compound; space group; system; method; remark; result
hexagonal La2O3; P-3m1; F on O's site next to a vacancy of La, charge -3, spin 1/2, on the O site with 4 La at a mean 2.39 Å, about Cs symmetry, nucleus: O with 4 La at 2.33 to 2.43 Å, 2.43 Å from the atom with the most spin, mean of 2 alike; HSE06; -; "isotropic ¹⁷O hyperfine coupling a -2.19 MHz; axial ¹⁷O hyperfine coupling b (A∥ = a + 2b) -3.78 MHz; quadrupole coupling eQVzz/h of ¹⁷O 1.00 MHz; field-gradient asymmetry η 0.52; net spin on the atom (in its Voronoi cell) 0.070 electrons; net p spin on the atom (in its PAW sphere) 0.014 electrons"
beta-Ga2O3; C2/m, monoclinic; C in an interstitial position (C_i), charge +1, spin 1/2, about C1 symmetry, nucleus: O with 1 C at 1.40 Å and 2 Ga at 1.93 to 2.10 Å, 1.4 Å from the atom with the most spin; PBEsol on HSE06 geometries; this charge is never the stable one; "isotropic ¹⁷O hyperfine coupling a -10.4 MHz; axial ¹⁷O hyperfine coupling b (A∥ = a + 2b) -13.8 MHz; net spin on the atom (in its Voronoi cell) 0.083 electrons"
monoclinic HfO2; -; N–Zr complex (N_i–Zr_Hf), charge 0, spin 1/2, about C1 symmetry, nucleus: O with 3 Hf at 2.15 to 2.24 Å and 1 Zr at 2.27 Å, 2.76 Å from the atom with the most spin; HSE06; this charge is never the stable one; "isotropic ¹⁷O hyperfine coupling a -14.4 MHz; axial ¹⁷O hyperfine coupling b (A∥ = a + 2b) -4.94 MHz; quadrupole coupling eQVzz/h of ¹⁷O -0.68 MHz; field-gradient asymmetry η 0.42; net spin on the atom (in its Voronoi cell) 0.030 electrons; net s spin on the atom (in its PAW sphere) 0.002 electrons"
C-type Y2O3; -; Si–Si complex (Si_Y–Si_Y), charge +1, spin 1/2, on the Y site with 6 O at a mean 2.28 Å and the Y site with 6 O at a mean 2.28 Å, about C1 symmetry, nucleus: O with 4 Y at 2.20 to 2.33 Å, 3.99 Å from the atom with the most spin; DD-PBE0 on HSE06 geometries; this charge is never the stable one; "isotropic ¹⁷O hyperfine coupling a -14.0 MHz; axial ¹⁷O hyperfine coupling b (A∥ = a + 2b) -2.59 MHz; quadrupole coupling eQVzz/h of ¹⁷O -0.73 MHz; net spin on the atom (in its Voronoi cell) 0.057 electrons"
α-Al2O3; R-3c; Nb on Al's site, charge +1, spin 1/2, about C1 symmetry, nucleus: O with 3 Al at 1.86 to 2.03 Å and 1 Nb at 2.09 Å, 2.09 Å from the atom with the most spin; DD-PBE0 on HSE06 geometries; -; "isotropic ¹⁷O hyperfine coupling a -3.62 MHz; axial ¹⁷O hyperfine coupling b (A∥ = a + 2b) -4.49 MHz; quadrupole coupling eQVzz/h of ¹⁷O 2.77 MHz; net spin on the atom (in its Voronoi cell) 0.037 electrons"
HfSiO4; I41/amd; Al on Si's site next to Al on Si's site, charge -1, spin 1/2, about Cs symmetry, nucleus: O with 1 Al at 1.81 Å and 2 Hf at 2.19 to 2.33 Å, with the most spin; DD-PBE0 on HSE06 geometries; this charge is never the stable one; "isotropic ¹⁷O hyperfine coupling a -47.7 MHz; axial ¹⁷O hyperfine coupling b (A∥ = a + 2b) -124 MHz; quadrupole coupling eQVzz/h of ¹⁷O -14.4 MHz; net spin on the atom (in its Voronoi cell) 0.833 electrons"
monoclinic ZrO2; -; H–Y complex (H_i–Y_Zr), charge +1, spin 1/2, about C1 symmetry, nucleus: O with 2 Zr at 2.08 to 2.13 Å, 1 O at 2.31 Å and 1 Y at 2.47 Å, with the most spin; DD-PBE0 on HSE06 geometries; a lower, rearranged state exists; "isotropic ¹⁷O hyperfine coupling a -51.8 MHz; axial ¹⁷O hyperfine coupling b (A∥ = a + 2b) -80.5 MHz; quadrupole coupling eQVzz/h of ¹⁷O -9.22 MHz; net spin on the atom (in its Voronoi cell) 0.518 electrons"
ZrSiO4; I41/amd, tetragonal; P–F complex (P_Si–F_O), charge -1, spin 1/2, about C1 symmetry, nucleus: O with 1 Si at 1.62 Å and 2 Zr at 2.21 to 2.24 Å, 5.65 Å from the atom with the most spin; r2SCAN on HSE06 geometries; "this charge is never the stable one; in a test radical the isotropic part was over 25% off the all-electron value"; "isotropic ¹⁷O hyperfine coupling a -8.61 MHz; axial ¹⁷O hyperfine coupling b (A∥ = a + 2b) -0.62 MHz"
rutile (TiO2); -; Ir replacing Ti (Ir_Ti), charge 0, spin 1/2, about C2h symmetry, nucleus: O with 3 Ti at 1.94 to 1.99 Å, 4.08 Å from the atom with the most spin, mean of 4 alike; r2SCAN on HSE06 geometries; in a test radical the isotropic part was over 25% off the all-electron value; "isotropic ¹⁷O hyperfine coupling a -0.93 MHz; axial ¹⁷O hyperfine coupling b (A∥ = a + 2b) -0.72 MHz"
HfZrO4; Pc; N on O's site next to N on O's site, polar orthorhombic phase, Hf and Zr in alternate (001) planes, charge -1, spin 1/2, on the O site with 2 Hf and 1 Zr at a mean 2.11 Å and the O site with 2 Hf and 2 Zr at a mean 2.19 Å, about C1 symmetry, nucleus: O with 2 Hf at 2.04 to 2.16 Å and 1 Zr at 2.15 Å, 2.68 Å from the atom with the most spin; DD-PBE0 on HSE06 geometries; this charge is never the stable one; "isotropic ¹⁷O hyperfine coupling a -13.7 MHz; axial ¹⁷O hyperfine coupling b (A∥ = a + 2b) -7.28 MHz; quadrupole coupling eQVzz/h of ¹⁷O 1.66 MHz; net spin on the atom (in its Voronoi cell) 0.043 electrons"
alpha-quartz SiO2; P3221, trigonal; vacancy–S complex (V_Si–S_O), charge -1, spin 1/2, about C1 symmetry, nucleus: O with 2 Si at 1.61 to 1.80 Å, part of the defect, 2.74 Å from the atom with the most spin; DD-PBE0 on HSE06 geometries; this charge is never the stable one; "isotropic ¹⁷O hyperfine coupling a 2.08 MHz; axial ¹⁷O hyperfine coupling b (A∥ = a + 2b) -0.62 MHz; quadrupole coupling eQVzz/h of ¹⁷O -6.79 MHz; net spin on the atom (in its Voronoi cell) 0.001 electrons"
MgO; -; vacancy–Ga complex (V_Mg–Ga_Mg), charge 0, spin 1/2, about Cs symmetry, nucleus: O with 5 Mg at 2.13 to 2.23 Å, with the most spin; r2SCAN on HSE06 geometries; "HSE06, which gave the structure, may spread the hole too far; in a test radical the isotropic part was over 25% off the all-electron value"; "isotropic ¹⁷O hyperfine coupling a -76.3 MHz; axial ¹⁷O hyperfine coupling b (A∥ = a + 2b) -90.2 MHz"